DFT results

With WC, we obtain for intermetallic Ru7Rh (P-6m2, #187) a N(E) within ~0.4 eV of EF of 0.866 states/eV per atom.
Calculations on the point defect Ru_Ga in Ga2Te5 (gallium telluride) (I4/m, #87) (1 in 8) with DFT-r2SCAN yield a substitution energy E_sub of 2.33 eV.